Simulation summary

[DFT-PBEsol] Sc4HfN5 (Immm, no. 71) (remark: 100% if the elements aren't told apart): relative area of the most exposed facet family in the Wulff construction = 67 %
[hybrid DFT (HSE06)] NaBa3BiO6 (R-3c, no. 167): calculated Eg (direct) = 3.69 eV
[r2SCAN+rVV10] HgIBr (mercury(II) bromide iodide) (Cmc2_1, no. 36): density = 6.32 g/cc, energy relative to the most stable decomposition products = 6 meV atom⁻¹, crystal binding energy relative to isolated atoms = 1.66 eV atom⁻¹
[DFT (r2SCAN)] La7Pb3O2 (Cmmm, no. 65): density = 8.22 g/cc, energy relative to the most stable decomposition products = 68 meV atom⁻¹, crystal binding energy relative to isolated atoms = 4.94 eV atom⁻¹, DOS at the Fermi level = 0.72 per eV per atom
[hybrid DFT (HSE06)] Tl2BaCr2O8 (R-3m, no. 166): net magnetization = 0.00 μB/atom
[a hydrogen-like model (on r2SCAN's band mass)] Al2GeTe (I-42d), P on Te's site (remark: a hydrogen-like estimate): acceptor level above the VBM = 0.04 eV, ionisation energy of the defect's deepest level with respect to the closer band edge = 0.04 eV
[DFT (r2SCAN)] HfTi3C4 (C2/m, no. 12): bulk modulus = 254 GPa
[DFT (r2SCAN)] ZnMoO4 (C2/m), (110) surface: surface energy γ = 0.25 J m-2